crystal  symmetry  functional  result
C12H16N2  P2_1/c  r2SCAN with spin–orbit coupling  spin-orbit-induced spin splitting in the valence band 0.00 meV; valence-band spin-splitting strength αv 0.00 eV Å; conduction-electron spin splitting 0.00 meV; spin-splitting parameter α of the conduction band 0.00 eV Å
Ir2PdS4  Pnma  r2SCAN with spin–orbit coupling  spin-orbit-induced spin splitting in the valence band 0.00 meV; valence-band spin-splitting strength αv 0.00 eV Å; conduction-electron spin splitting 0.00 meV; spin-splitting parameter α of the conduction band 0.00 eV Å
CHAgO2  Pccn  r2SCAN with spin–orbit coupling  spin-orbit-induced spin splitting in the valence band 0.00 meV; valence-band spin-splitting strength αv 0.00 eV Å; conduction-electron spin splitting 0.00 meV; spin-splitting parameter α of the conduction band 0.00 eV Å
Ag2CaF12  P-4m2  r2SCAN with spin–orbit coupling  spin-orbit-induced spin splitting in the valence band 0.00 meV; conduction-electron spin splitting 0.00 meV
Cd2K2CsCl7  I4/mmm  r2SCAN with spin–orbit coupling  spin-orbit-induced spin splitting in the valence band 0.00 meV; valence-band spin-splitting strength αv 0.00 eV Å; conduction-electron spin splitting 0.00 meV; spin-splitting parameter α of the conduction band 0.00 eV Å
PtCa2H4  Pmmn  r2SCAN with spin–orbit coupling  spin-orbit-induced spin splitting in the valence band 0.00 meV; valence-band spin-splitting strength αv 0.00 eV Å; conduction-electron spin splitting 0.00 meV; spin-splitting parameter α of the conduction band 0.00 eV Å
MoBa2O3F4  Cc  r2SCAN with spin–orbit coupling  spin-orbit-induced spin splitting in the valence band 0.00 meV; conduction-electron spin splitting 0.00 meV
SnInBiBr6  P-31c  r2SCAN with spin–orbit coupling  spin-orbit-induced spin splitting in the valence band 0.00 meV; valence-band spin-splitting strength αv 0.00 eV Å; conduction-electron spin splitting 0.00 meV; spin-splitting parameter α of the conduction band 0.00 eV Å
C15H18O3S2  Cc  r2SCAN with spin–orbit coupling  spin-orbit-induced spin splitting in the valence band 0.00 meV; conduction-electron spin splitting 0.00 meV
C15H18Cl2S2  C2/c  r2SCAN with spin–orbit coupling  spin-orbit-induced spin splitting in the valence band 0.00 meV; valence-band spin-splitting strength αv 0.00 eV Å; conduction-electron spin splitting 0.00 meV; spin-splitting parameter α of the conduction band 0.00 eV Å
C11H18Cl2N4OZn  P-1  r2SCAN with spin–orbit coupling  spin-orbit-induced spin splitting in the valence band 0.00 meV; valence-band spin-splitting strength αv 0.00 eV Å; conduction-electron spin splitting 0.00 meV; spin-splitting parameter α of the conduction band 0.00 eV Å
LiTl2SbS4  I-4  r2SCAN with spin–orbit coupling  spin-orbit-induced spin splitting in the valence band 0.00 meV; conduction-electron spin splitting 58 meV
ZrHfBiO6  Cmm2  r2SCAN with spin–orbit coupling  spin-orbit-induced spin splitting in the valence band 6 meV; conduction-electron spin splitting 0.00 meV
As2Se2S  C2/m  r2SCAN with spin–orbit coupling  spin-orbit-induced spin splitting in the valence band 0.00 meV; valence-band spin-splitting strength αv 0.00 eV Å; conduction-electron spin splitting 0.00 meV; spin-splitting parameter α of the conduction band 0.00 eV Å
Rb2TiSe3  Cmcm  r2SCAN with spin–orbit coupling  spin-orbit-induced spin splitting in the valence band 0.00 meV; valence-band spin-splitting strength αv 0.00 eV Å; conduction-electron spin splitting 0.00 meV; spin-splitting parameter α of the conduction band 0.00 eV Å
BaNaBO3  C2/m  r2SCAN with spin–orbit coupling  spin-orbit-induced spin splitting in the valence band 0.00 meV; valence-band spin-splitting strength αv 0.00 eV Å; conduction-electron spin splitting 0.00 meV; spin-splitting parameter α of the conduction band 0.00 eV Å